First-principles data

At the DD-PBE0 on HSE06 geometries level, a tungsten-for-titanium substitution (W_Ti) in antiferrodistortive strontium titanium trioxide (charge +1, spin 1/2, about C1 symmetry, nucleus: O with 1 W at 1.94 Å, 1 Ti at 2.01 Å and 2 Sr at 2.72 to 2.74 Å, 1.94 Å from the atom with the most spin) (remark: some of the distortion may be the host's own) shows a Fermi contact hyperfine coupling a_iso of ¹⁷O of 2.56 MHz, an anisotropic ¹⁷O hyperfine coupling constant b (A∥ = a + 2b) of -2.93 MHz, a nuclear quadrupole coupling constant of ¹⁷O of -1.38 MHz and a ∫(ρ↑ − ρ↓) dV over the atom's Voronoi cell of 0.029 electrons.
According to r2SCAN, a magnesium-for-carbon substitution (Mg_C) in 3C-carborundum (q = +1, S = 1/2, Mg displaced into an interstitial-vacancy-like configuration) (remark: rough, as its electronic state depends on the k-points) has a smallest eigenvalue of the on-site force-constant matrix of Mg of 11.6 eV/Å², an on-site force constant of Mg along the intermediate principal axis of 19.9 eV/Å² and a maximum principal value of the onsite force-constant tensor Φii of the magnesium atom of 21.5 eV/Å².
According to DD-RSH-CAM, a magnesium-for-aluminum substitution (Mg_Al) in Al3InP4 (space group No. 215) (alloy with an ordered atomic arrangement) (remark: not converged with the cell's size; this method missed its lab check on levels) has an emission FWHM at 300 K for electron capture in charge state 0 of 0.26 eV.
According to RPBE//r2SCAN+rVV10, the reaction Me* → CH2* + H* (ligand's decomposition on a metal; following CH4 → Me* + H) on Cu(111) surface, no adsorbates or surface termination groups (0.88 nm² simulation cell) (remark: not checked against measurements) has a reaction energy ΔE of 0.96 eV and a reaction energy for forming the product at the most favourable site found of 0.95 eV.
At the r2SCAN on HSE06 geometries level, a rhenium-for-zinc substitution (Re_Zn) in wurtzite zinc monoxide (space group No. 186) (charge +2, spin 3/2, about Cs symmetry, nucleus: Zn with 4 O at 1.90 to 2.15 Å, 3.02 Å from the atom with the most spin) (remark: the isotropic part lacks core polarization) shows a ⁶⁷Zn isotropic hyperfine interaction A_iso of 8.31 MHz and a b(⁶⁷Zn) (hyperfine convention A∥ = a + 2b) of 0.16 MHz.
At the PBE0-D3(BJ) on r2SCAN+rVV10 geometries level, the reaction Si-O + NH3 → Si-NH2 + H-O of one molecule with one Si-O bond in densified amorphous SiO2 (at one 1.62 Å bond picked as typical, with the attacked Si bonded to 4 O, and the leaving O to 2 Si at an angle of 125° to the bond) (remark: not checked against measurements; the glass is a bond-switching model; other bonds change too) shows a reactant complex energy with respect to the isolated molecule and the empty glass of 0.85 eV.
At the r2SCAN+rVV10 level, antipolar Pbca-Hf0.5Zr0.5O2 with 3.12% of the host cations replaced by barium and 1.56% of the oxygen sites left vacant to compensate (on a (001) polar-phase template at +3% epitaxial strain, in its own energetically favored orientation, one Zr16Hf15BaO63 quasirandom configuration) (remark: not checked against measurements) shows a relative energy (polar Pca2_1 film = 0) of -37.6 meV per formula unit.
At the r2SCAN+rVV10 level, an O vacancy near the interface of Al2O3 on As-terminated In0.5Ga0.5As(001) (5.2 Å into the amorphous Al2O3 from interface 1, the upper As-terminated (001) face of In0.5Ga0.5As against Al2O3, total charge 0, reaction: the O vacancy + H2 → 2 H on its cations) (remark: one path at one site in one model; not checked against measurements) shows an EIS − E(site⁰) − E(H2, gas) of 0.42 eV, an apparent reaction barrier measured from the isolated neutral site and gaseous H2 of 0.84 eV and a final-state energy on the reaction path, measured from the unreacted neutral site and isolated H2 of -0.99 eV.
According to PBE0-D3(BJ) on r2SCAN+rVV10 geometries, the reaction Se-Se + H2S → Se-SH + H-Se of one molecule with one Se-Se bond in vitreous GeSe2 (at one 2.34 Å bond picked for a low transition state and for a low product, with the attacked Se bonded to 1 Se and 1 Ge, and the leaving Se to 1 Se and 1 Ge at an angle of 101° to the bond) (remark: not checked against measurements; a learned potential made the glass; counted from a lower form of the glass) has a reactant complex energy with respect to the isolated molecule and the empty glass of -0.58 eV.
According to ωB97M-V/SMD//B3LYP-D4, the reaction of SiH3–GeH3 (model compound for SiGe) with HF and the H3O⁺ ion that cleaves the Si–Ge linkage in water (3 additional explicit water molecules, 1 M preassociated etchant, direct pathway without adduct formation) (remark: this method missed its lab check; the change with temperature is unreliable; ωB97M-V's barriers for Ge and SiGe are far above those from measured etch rates) has an activation free energy at 80 °C (largest rise from the reactants or any earlier minimum) of 127.3 kJ/mol and a base-10 logarithm of the per-bond Eyring rate in s⁻¹ at 80 °C and a pre-associated etchant concentration of 1 mol L⁻¹ of -6.0.
At the LAK + Landauer transport level, the ruthenium impurity in the Σ = 5 (001) twist grain boundary of bcc molybdenum (sitting substitutionally on Mo positions, solute excess counted as 2.01 solute atoms per nm²) (remark: the same calculation in r2SCAN missed its lab check on pure metals' clean boundaries; may not be converged) shows an additional specific resistance due to the solute of 0.090 fΩ m², an ASR (area-specific resistance) of 1.28 fΩ m², a mean electron reflection probability of 60.5 % and a Landauer conductance per unit area of 0.4726 ×10¹⁵ S/m².
According to r2SCAN, a Zn atom (bonded to 4 O; 3.51 Å from the defect) at interstitial H (charge -1; as H on metal; nearest metals Zn at 1.6 Å, Zn at 1.7 Å, In at 2.8 Å, Zn at 2.8 Å and Zn at 3.3 Å) in amorphous oxide of In and Zn in the atomic ratio 1:2 (remark: not checked against measurements; a learned potential made the glass; usually not the lowest form at this charge; without the cell's charged background, about 0.2 eV higher per unit of positive charge; with the core hole its sign may differ) has an initial-state zinc 1s core-electron binding energy minus its mean value in the film without defects of -0.18 eV and an initial-state Zn 1s core-level binding energy shift relative to the same atom in the defect-free structure of -0.07 eV.
According to harmonic transition-state theory on r2SCAN+rVV10//rev-vdW-DF2, the Al(C2H5)3F + RuF4 → Al(C2H5)2F + Ru(C2H5)F4 reaction with all species adsorbed on Al/Ru-terminated RuAl(110) (remark: the same calculation in rev-vdW-DF2 missed its lab check on barriers; the barrier may be far too high, as the path may not begin at the reactant's lowest pose; the path's real top is probably higher; only an estimate, as no saddle converged; the slab's lower magnetic state isn't used; further bonds break past the saddle) has a log10 of the backward rate constant in site⁻¹ s⁻¹ at 300 °C and unit coverages of -3.9.
According to PBEsol ΔSCF on r2SCAN+rVV10 geometries, an F atom (bonded to W; one of 5 alike) of intact adsorbed WF6 on AlN(10-10) with one OH on each surface Al atom and one H on each surface N atom (surface concentration Γ = 1.08 nm⁻²) (remark: not checked against measurements; the surface is metastable, as it has a lower form; partly dissociated, with a bond stretched by over 18%; at best metastable, as a reacted form is lower; a bond of the surface opens) has a F 1s BE shift (reference: F attached to W in WF6 vapor) of -3.05 eV.
According to HSE06 on r2SCAN geometries, a Zn atom (bonded to 4 O; 3.88 Å from the defect) at an O vacancy (charge 0; the missing O was bonded to 2 Ga and 2 Zn; nearest metals Ga at 1.3 Å, Zn at 1.8 Å, Zn at 2.0 Å, Ga at 2.4 Å and Ga at 3.2 Å) in amorphous In-Ga-Zn oxide (In:Ga:Zn = 1:2:1) (remark: such values missed their lab check; a learned potential made the glass; includes a lasting rearrangement of the glass) has a C_Q(⁶⁷Zn) of 38.4 MHz.
According to RPBE, a single Bi adatom at an A step (with a square microfacet) of Pd(111) (remark: the slab's magnetism may be an artefact) has a total-energy difference, adatom at the base of the step minus adatom on the terrace of -0.725 eV.